r²SCAN+U+rVV10 gives TiOCl (space group Pmmn) a mean Ti spin moment together with the spin it induces in its surroundings of 1 Bohr magnetons.
DFT-r2SCAN predicts that scandium magnesium carbide (Sc2Mg2C) (space group R-3m) has a number of 3d electrons per scandium atom in filled states of 1.8, a barycentre of the filled part of the Sc 3d band referenced to the Fermi energy of -2.00 eV, a number of 2p electrons per carbon atom in filled states of 3.5 and a barycentre of the filled part of the C 2p band referenced to the Fermi energy of -2.39 eV.
DFT-r2SCAN predicts that WPt4Cu (space group C2/m) has a ⟨q_Bader⟩(W) of 1.24 e, a ⟨q_Bader⟩(Pt) of -0.40 e and a ⟨q_Bader⟩(Cu) of 0.36 e.
r²SCAN+rVV10 gives Pu3I3Cl5 (space group Amm2) an atomic volume of 37 A^3/atom.